Calculated properties

Ba4AsBr2Cl3 (Imm2) | optB86b-vdW (remark: doubtful: it includes the strain energy of another functional's geometry) | Ba4AsBr5–Ba4AsCl5 mixing energy (Immm endmembers as reference): 8.632 meV per atom